Calculated properties

zinc-blende GaAs [F-43m], N on As's site next to a vacancy of As, charge +1, C1 symmetry, local vibrational mode: the 2nd highest of 3 by r²SCAN (remark: the cell may be too small) -> isotopic shift in harmonic frequency on replacing the defect's ¹⁴N with ¹⁵N -13.8 cm^-1
hydrogenated amorphous silicon, with 10% H (modelled as H12Si108), reaction Si-H + HCl → Si-Cl + H2 of one molecule with one Si-H bond, at one 1.49 Å bond picked for a low transition state, with the attacked Si bonded to H at 1.49, Si at 2.40, Si at 2.44 and Si at 2.47 Å, and the leaving H to 1 Si by PBE0-D3(BJ) on r²SCAN+rVV10 geometries (remark: not checked against measurements; a learned potential made the glass; some cells of the glass have a lower form) -> energy of the molecular precursor state relative to the gas-phase molecule plus the empty glass -0.46 eV
vapor-phase ligand metathesis of Hf(CH3)2I2 with Al(CH3)3 giving Hf(CH3)3I and Al(CH3)2I by ωB97X-D3(BJ) -> ΔS of reaction at 1 bar and 298 K 19.0 J/(mol K), zero-point vibrational energy contribution to the heat of reaction -2.9 kJ/mol
clean Co(0001), C atom (bonded to O and 2 C, and to Co of the surface) of intact adsorbed acetone, adsorbed at an areal density of 1.19/nm² by r²SCAN ΔSCF on r²SCAN+rVV10 geometries (remark: not checked against measurements) -> core-level C 1s binding-energy shift (relative to C bonded to O and 2 C in gaseous acetone, after adding the adsorbate-free surface's work function) -3.74 eV, initial-state part of the C 1s shift (relative to C bonded to O and 2 C in gaseous acetone, after adding the adsorbate-free surface's work function) 0.88 eV, final-state (screening) part of the C 1s shift (relative to C bonded to O and 2 C in gaseous acetone, after adding the adsorbate-free surface's work function) -4.62 eV
InP(110) clean surface, neutral S atom on P's site, surface cell area 1.47 nm² by r²SCAN+rVV10 (remark: this method missed its lab check; may include the trapping of the dopant's carrier) -> ΔE_seg from layer 6 to the surface layer, negative when the atom prefers the surface layer -1.00 eV, segregation energy from the 6th to the 2nd atomic layer, negative if favorable -0.50 eV, subsurface segregation energy from layer 6 to layer 3, negative if favored -0.28 eV, E_seg, 6th → 4th layer (negative if favorable) -0.20 eV
gallium vacancy near the heterointerface of pseudomorphic Al0.5Ga0.5N grown on GaN(0001), 6.2 Å inside GaN from its Ga-polar (0001) interface with Al0.5Ga0.5N (interface 1), bonded to 4 N by HSE06 (remark: one site in one model; a metastable level; the defect moves or rebonds away from this site; a broken-symmetry spin state; this method missed its lab check) -> defect transition level (+2/+1) above EV of GaN 0.95 eV, CTL (+2/+1) depth below the GaN CBM 2.26 eV, defect transition level (+2/+1) above EV of Al0.5Ga0.5N 1.42 eV, CTL (+2/+1) depth below the Al0.5Ga0.5N CBM 2.73 eV
[Co(C3H2O4)(OH)(H2O)3] in aqueous solution, octahedral, singlet, ligand bound by 2 carboxyl O; ligand, in any protonation state: malonate by B3LYP-D4/C-PCM with 12 explicit outer waters -> Co–O(ligand carboxyl) bond distance (mean) 1.885 Å, average Co–OH bond length 1.864 Å, mean Co–O(water) bond distance 1.967 Å, no. of H-bonds donated to outer H₂O 6, total number of HBs accepted from the outer solvating waters 7
thermal ALD of ZrSi2 on Si-terminated ZrSi2(021) (setting with c < a < b) by sequential exposure to Zr(N(CH3)2)4 and then Si3H8, doses: 10 Pa for 2 s then 100 Pa for 10 s, with 5 s purges by a mean-field microkinetic model on rev-vdW-DF2 (worse than guessing on published processes) (remark: this model missed its lab check; growth from the precursor alone may be false; the model has no sink for the precursor's carbon, so any that stays limits growth; unlimited, CVD-like growth from an endless supply of gas, with solid C favoured; not yet steady) -> net Si deposition per ALD cycle at 200 °C 0.47 atoms/nm², net Zr deposition per ALD cycle at 200 °C 0.23 atoms/nm²
loss of one H atom from adsorbed CH3CH2OH to the Ir(111) surface, leaving CH3CH2O* and H*, at a PF3 precoverage of 2.9 per nm², 1.03 nm² surface supercell by optB88-vdW//rev-vdW-DF2 (remark: the same calculation in rev-vdW-DF2 missed its lab check on clean surfaces' barriers; any barrier to entering the layer is left out) -> ETS relative to the gas-phase reactant -0.20 eV
bare TiO2 rutile (110) surface, F atom (in F4Mo; bonded to Mo; F-Mo 1.85 Å; one of 2 alike) of reacted MoF6 (split into F4MoO (with O from the slab, on O and Ti) and 2 × F (on Ti)), adsorbed at an areal density of 0.87/nm² by r²SCAN on r²SCAN+rVV10 geometries (remark: other products may be lower) -> Bader effective charge of fluorine in the ground state -0.57 e, Bader charge on F in the core-hole state, including the charge of the hole 0.06 e, Bader electron gain ΔN of the adsorbate in response to core ionization (overestimates the transferred charge) 0.41, spread of the F 1s initial-state shifts across like atoms (highest minus lowest) 0.88 eV
MoF6 at Si-terminated MoSi2(112) (tetragonal polymorph) precovered by 6.5 CH3 per nm², 1.24 nm² surface supercell by optB88-vdW//rev-vdW-DF2 (remark: the same calculation in rev-vdW-DF2 missed its lab check on clean surfaces; the surface itself rearranges; the layer rearranges into a higher form than its reference, and a lower one may exist; a ligand has nearly left the adsorbed molecule; the layer has a lower arrangement that the search missed; may include a further rebuilding of the surface) -> change in adsorption energy relative to the clean surface (positive = weaker binding) 1.51 eV
Zr occupying Al sites at the (211) twin boundary of θ-CuAl2, A = 0.74 nm² per solute by GGA-PBEsol (remark: not checked against measurements) -> effect of solute on work of separation, per solute atom, Rice-Wang (positive = cohesion-enhancing, negative = embrittling), without solute rearrangement to other surface sites 1.12 eV
bare Au(111), ordered monolayer of the sulfonic acid C10H5F17O3S (R-SO3H → RSO3* + ½ H2, R = 1H,1H,2H,2H-perfluorodecyl), 2.75 molecules per nm², 1 per cell by rev-vdW-DF2 (remark: this kind of calculation missed its lab check; such tilts were far too large; without the herringbone reconstruction) -> chain tilt angle from the surface normal 49 deg
substitutional zinc (Zn_Si) near the interface in an amorphous SiO2-on-InGaZnO4 stack, both layers amorphous, within a-SiO2, 0.5 Å beyond interface 2, first shell of 4 O by HSE06 (remark: one site in one model) -> spin-only total magnetic moment of the supercell, charge state -1 1 μ_B, nearest-neighbor distance of the Zn atom, to O, charge state -1 1.826 Å, IAO partial charge on Zn (charge state -1) 1.53 e, Hirshfeld spin population of the most spin-polarized atom, O, charge state -1 0.85 μ_B
baddeleyite-type HfO2, Al–vacancy defect pair (AlHf–VO), O site type: 3 × Hf at mean 2.08 Å, spin polarization 1 μB at q = +2 and 0 μB at q = +1, metastable minimum used for q = +1 by DD-r²SCAN (remark: such values missed their lab check) -> vertical emission energy for radiative electron capture at charge state +2 3.78 eV
intermediate in the gas-phase formation of NbH2F3 and BH2F from NbHF4 and BH3 via ligand exchange, singlet, with both the reactant and the product bonds by ωB97X-D3(BJ) -> entropy with respect to the infinitely separated reactants (298 K, 1 bar) -148.9 J/(mol K), length of the additional Nb-B bond between the two reactants 2.57 Å, MBO(Nb–B) for the additional bond between reactants 1 and 2 0.24, Σq_Hirshfeld (atoms of reactant 1) 0.12 e